{"formula": "Li2CeS3", "sg": "C2/m", "xc": "HSE06", "theoretical band gap [eV]": 2.33}
{"formula": "intermetallic Y3IrPd2Sn3", "sg": "P-62m", "xc": "r2SCAN", "EFG Vzz (Sn) [×10²¹ V/m²]": 7.17, "η of the EFG at Sn": 0.07}
{"formula": "chromium iridium carbide (Cr2IrC)", "sg": "R3m", "xc": "r2SCAN", "interband imaginary permittivity ε″ at 3 eV": 18, "interband imaginary permittivity ε″ at 5 eV": 10}
{"formula": "calcium palladium tin antimonide (Ca2Pd4SnSb3)", "sg": "P-4m2", "xc": "r2SCAN", "plasma energy [eV]": 4.77, "RMS Fermi velocity [×10⁵ m/s]": 6.48, "ρ·λ [×10⁻¹⁶ Ω m²]": 14.5, "lowest Drude plasma frequency [eV]": 4.42, "Drude plasma energy (maximum over directions) [eV]": 4.94, "figure of merit ρλ along the optimal transport axis [×10⁻¹⁶ Ω m²]": 13.4}
{"formula": "thallium silver calcium fluoride (TlAgCaF6)", "sg": "P4_2nm", "xc": "r2SCAN", "electron effective mass m* [m0]": 0.67}
{"formula": "intermetallic MgPd6Al", "sg": "P4/mmm", "xc": "r2SCAN", "plasma energy [eV]": 5.23, "RMS Fermi velocity [×10⁵ m/s]": 4.34, "ρ·λ [×10⁻¹⁶ Ω m²]": 9.59, "lowest Drude plasma frequency [eV]": 5.15, "Drude plasma energy (maximum over directions) [eV]": 5.40, "figure of merit ρλ along the optimal transport axis [×10⁻¹⁶ Ω m²]": 9.28}
{"formula": "magnesium silicide (Mg2Si)", "sg": "P4/nmm", "xc": "r2SCAN", "interband imaginary permittivity ε″ at 0.5 eV": 3.7, "interband imaginary permittivity ε″ at 0.75 eV": 2.0, "interband imaginary permittivity ε″ at 1 eV": 1.0, "interband imaginary permittivity ε″ at 1.25 eV": 1.8, "interband imaginary permittivity ε″ at 1.5 eV": 5.7, "interband imaginary permittivity ε″ at 2 eV": 22}
{"formula": "elpasolite Rb2NaFeF6", "xc": "r2SCAN+U", "magnetic moment per atom [μB/atom]": 0.00}